DFT results

r2SCAN gives rhombohedral Zr3N(11-20) (space group #167) (14.0 Å slab) a density of states within about 0.2 eV of the Fermi level of 0.773 states/eV per atom.

HSE06 predicts that a (100) film of AuCu2In4 (about 11 Å thick (on the ordered crystal's own axes), with Sn for the outermost In) has a density of states within about 0.2 eV of the Fermi level of 0.339 states/eV per atom.

WC predicts that Ba2GaAsP (space group Pmmn) has a density of states within about 0.2 eV of the Fermi level of 0.362 states/eV per atom.

r2SCAN gives monoclinic Ta4W4Mo3(110) (space group #12) (8.9 Å slab) a density of states within about 0.2 eV of the Fermi level of 0.733 states/eV per atom.

r2SCAN+rVV10 predicts that the (110) surface of MnAgZn (space group P4/nmm) (5.9 Å film) has a density of states within about 0.2 eV of the Fermi level of 0.520 states/eV per atom.

vdW-DF3-opt1 gives monoclinic Sc2CrC2(001) (space group #12) (22.0 Å slab) a density of states within about 0.2 eV of the Fermi level of 0.645 states/eV per atom.

PBEsol predicts that a (001) film of Sc3Se (about 8 Å thick, with In for the outermost Sc) has a density of states within about 0.2 eV of the Fermi level of 0.785 states/eV per atom.

r2SCAN predicts that rhombohedral Fe6Co(0001) (space group #166) (17.0 Å slab) has a density of states within about 0.2 eV of the Fermi level of 0.586 states/eV per atom, a spin polarisation near the Fermi level of -52.87 % and a largest spin moment on one atom of 3.033 μB.

r2SCAN+rVV10+SOC gives the (0001) surface of TiW3 (space group R-3m) (5.5 Å film) a density of states within about 0.2 eV of the Fermi level of 1.139 states/eV per atom.

HISS predicts that a sheet of orthorhombic NbCoTe2 (space group #64) (1-layer slab) has a density of states within about 0.2 eV of the Fermi level of 0.322 states/eV per atom.

r2SCAN+SOC predicts that the (100) surface of ScGeTe (space group P4/nmm) (17.2 Å film) has a density of states within about 0.2 eV of the Fermi level of 0.442 states/eV per atom.

MS1 gives trigonal TiMo3Ga2C2(11-20) (space group #156) (7.6 Å slab) a density of states within about 0.2 eV of the Fermi level of 0.602 states/eV per atom.

r2SCAN gives cubic Li2MgIn(110) (space group #225) (11.7 Å slab) (remark: doubtful) a density of states within about 0.2 eV of the Fermi level of 0.338 states/eV per atom.

r2SCAN gives monoclinic La6CuSe5(010) (space group #12) (19.1 Å slab) a density of states within about 0.2 eV of the Fermi level of 0.607 states/eV per atom.

HSE06 gives hexagonal ZrPtSi(10-10) (space group #186) (10.9 Å slab) (remark: doubtful: the cells may differ in a second way, such as a distortion that only some of them made, so their differences needn't come from the stated change) a density of states within about 0.2 eV of the Fermi level of 0.536 states/eV per atom.

vdW-DF3-opt2 predicts that hexagonal Ni3Sn has a density of states within about 0.2 eV of the Fermi level of 0.579 states/eV per atom.

BLYP predicts that orthorhombic VW5Mo6(001) (space group #71) (19.9 Å slab) (remark: doubtful) has a density of states within about 0.2 eV of the Fermi level of 0.638 states/eV per atom.

HSEsol predicts that a (11-20) film of PdAuCuSn2 (about 9 Å thick (on the ordered crystal's own axes), with In for the outermost Sn) has a density of states within about 0.2 eV of the Fermi level of 0.329 states/eV per atom.

LDA gives rhombohedral Ta2W5 (space group #166) a density of states within about 0.2 eV of the Fermi level of 0.383 states/eV per atom.

r2SCAN predicts that BaPtAl2 (space group Cmcm) has a density of states within about 0.2 eV of the Fermi level of 0.520 states/eV per atom.

r2SCAN gives tetragonal Nb3Si2(100) (space group #127) (10.1 Å slab) a density of states within about 0.2 eV of the Fermi level of 0.641 states/eV per atom.

PBEsol predicts that monoclinic NiAuSn4(001) (space group #14) (13.2 Å slab) (remark: doubtful) has a density of states within about 0.2 eV of the Fermi level of 0.554 states/eV per atom.

vdW-DF2 gives the (11-20) surface of Ti4GeC2Bi (space group P-6m2) (7.9 Å film) (remark: doubtful) a density of states within about 0.2 eV of the Fermi level of 0.650 states/eV per atom.

PBEsol gives a (100) film of Sr2CoPtO6 (~8 Å thick, outermost O replaced by Se) a density of states within about 0.2 eV of the Fermi level of 0.615 states/eV per atom, a spin polarisation near the Fermi level of -16.58 % and a largest spin moment on one atom of 2.293 μB.